Calculated properties

At the r²SCAN level, the (110) face of CoNiAs (No. 216) (3.8 Å thick) shows a work function of 4.7 eV.

According to GGA-PBEsol, the (100) face of Fe4Co3Pd (No. 139) (7.7 Å thick) has a work function of 4.8 eV.

At the optB88-vdW level, a 2D sheet of Ag2TcBr6 (No. 148) (1-layer) shows a work function of 5.8 eV.

According to r²SCAN, the (110) surface of TiCoNiZn (F-43m) (4.1 Å film) has a work function of 4.3 eV.

According to rev-vdW-DF2, the (001) face of Cr2Al3 (No. 213) (11.3 Å thick) (remark: doubtful) has a work function of 4.5 eV.

At the r²SCAN+D3(BJ) level, the (11-20) face of Zr4GeC2As (No. 187) (6.7 Å thick) shows a work function of 3.2 eV.

According to mBEEF, the (101) surface of TaV2Fe3 (P4/mmm) (10.7 Å film) has a work function of 3.9 eV.

At the HSE level, the (001) face of PdAu2Cu2Zn2 (No. 12) (18.8 Å thick) shows a work function of 4.4 eV.

At the r²SCAN level, the (100) face of CaScAuTe3 (No. 11) (7.8 Å thick) shows a work function of 4.5 eV.

At the rMS-RPBEl level, the (100) face of Hf2ZrC3 (No. 139) (9.8 Å thick) shows a work function of 3.0 eV.

At the r²SCAN+rVV10 level, the (101) surface of YNi2Zn4 (I4/mmm) (11.7 Å film) shows a work function of 4.7 eV.

At the optPBE-vdW level, a (001)-oriented film of RhPt3In (film thickness ca. 8 Å, Miller indices {110} in the underlying tetragonal lattice, Cd substitution at the outermost In positions) shows a work function of 5.3 eV.